| crystal | functional | remark | adsorption energy referenced to the isolated gas-phase atom (negative if bound) [eV] |
|---|---|---|---|
| single Co adatom on the Ru_0.75Ni_0.25 top layer of Ru(0001) | RPBE | the same calculation in r2SCAN+rVV10 missed its lab check on metal adatoms; the added element's arrangement is assumed | -3.557 |
| single rhodium adatom on rhodium (111) with tantalum on a quarter of the top-layer lattice sites | GGA-PBEsol | the same calculation in r2SCAN+rVV10 missed its lab check on metal adatoms; the added element's arrangement is assumed | -5.684 |